Computed values

crystal	symmetry	method	result
Au$_{2}$InSnSb$_{2}$	No. 160	PET-OMat-S (machine-learned potential)	K$_{0}$ 64 GPa
Sr2YAgSe4	P2/m	DFT-LDA	volume per atom 25.5 Å³/atom